Computed values

Q: What does r2SCAN give for YCu2Al [Fm-3m]?
A: The formation energy from the elements is -0.36 eV/atom.

Task: estimate the r2SCAN result for LiIn3 intermetallic [I4/mmm].
Answer: solar absorptance of a flat surface 18 %, plasmonic FOM (−Re ε/Im ε) at 300 nm 2.87, reflectance at 300 nm 82 %, visible light transmittance of a film 10 nm thick 14 % and polarization contrast in reflectance at 300 nm 4 points